Q: What does PBEsol give for Sn at the Σ13(510)[001] symmetric tilt GB in bcc Mo (1.32 solute atoms/nm²) (remark: the same calculation in r2SCAN missed its lab check)?
A: The ΔE_seg of the lowest-energy segregation site vs. the most stable bulk Mo site (negative = favourable) is -1.18 eV.